Calculated properties

Formula; System; Method; Remark; n-type SBH (polarization away from the interface) [eV]; Schottky barrier for electrons ΦBn (P toward the contact) [eV]; Schottky barrier for holes ΦBp (P away from the contact) [eV]; EF − EV at the interface that the polarisation points towards [eV]
Al(111)/w-Al₀.₈₆B₀.₁₄N(0001)/Al(111) capacitor in short circuit; monodomain ferroelectric 8 cation layers thick, fcc Al strained to be commensurate with it, less abundant cation ordered into zigzag chains, sharp interfaces; TASK on r²SCAN+rVV10 geometries; "the same calculation in HSE06 missed its lab check; the electrode is strained by up to 5.2%; an electrode reconstructed"; 3.39; 3.46; 2.78; 2.70